First-principles data

crystal & space group & system & method & remark & result & experimental value \\
\hline
YScAu2Ga2 & - & (11-20) film, about 9 Å thick, with Hg for the outermost Au & rev-vdW-DF2 & - & work function 4.59 eV & - \\
AlSb & P4_2/mnm, No. 136 & (001)-oriented surface, 10.9 Å thick layer & DFT (LDA) & - & electron affinity 4.28 eV & AlSb (F-43m): electron affinity = 3.64 eV \\
SnCu2Ca2 & C2/c, No. 15 & (100)-oriented surface, 14.1 Å thick layer & DFT-HSE06 & - & density of states within about 0.2 eV of the Fermi level 0.355 states/eV per atom & - \\
AgBa2SbO6 & I4/m, No. 87 & - & HSE03 & doubtful & hole mass (harmonic mean over directions) 2.092 m_e & - \\
Ca3Sr5Si4 & Pm, No. 6 & La dopant on a Sr site (LaSr) (site 3 of 5), 1 out of 10 & rSCAN & - & calculated widest gap near the Fermi level 0.444 eV; calculated gap between filled and empty levels 0.000 eV & - \\
SnAu2Sr3 & P4/mmm, No. 123 & (110)-oriented surface, 10.7 Å thick layer & DFT-HSE06 & - & density of states within about 0.2 eV of the Fermi level 0.456 states/eV per atom & - \\
IrHf2 & I4/mmm, No. 139 & - & DFT-PBEsol & - & density of states within about 0.2 eV of the Fermi level 0.641 states/eV per atom; mean Fermi velocity 4.057 10⁵ m/s; shear modulus (Hill average) 60.98 GPa; Young's modulus (Hill average) 164.2 GPa; elastic constant C11 225.8 GPa; elastic constant C12 174.6 GPa & - \\
BiLa6Se5 & C2/m, No. 12 & - & SOGGA & - & calculated band gap 0.00 eV & - \\